Calculated properties

Ca5In4Al (P4/mmm)
functional: r2SCAN meta-GGA
bulk modulus B: 38 GPa

rhombohedral C12H24INaO6 (R-3)
functional: r²SCAN+rVV10
bulk modulus B: 16 GPa

cubic Cs3Re3S4I4 (Fm-3m)
functional: r²SCAN+rVV10
bulk modulus B: 12 GPa

cubic MnFeRuGe (F-43m)
functional: r2SCAN meta-GGA
bulk modulus B: 161 GPa

Ag(VO)2(PO4)2 (P21/c)
functional: r²SCAN+U
bulk modulus B: 83 GPa

triclinic Mn(O2)F4 (P-1)
functional: r²SCAN+rVV10
bulk modulus B: 24 GPa

CuAl2-type iron distannide
functional: r2SCAN meta-GGA
bulk modulus B: 82 GPa

orthorhombic Ni3O4 (Cmmm)
functional: r²SCAN+U
bulk modulus B: 165 GPa

Ag2AuV3S6 (P-62m)
functional: r2SCAN meta-GGA
bulk modulus B: 76 GPa

tetragonal LaScTaIr2 (I-4m2)
functional: r2SCAN meta-GGA
bulk modulus B: 140 GPa

tetragonal YRuSb2 (P4/nmm)
functional: r2SCAN meta-GGA
bulk modulus B: 87 GPa

orthorhombic SrAu2Bi4 (Cmmm)
functional: r²SCAN+rVV10
bulk modulus B: 52 GPa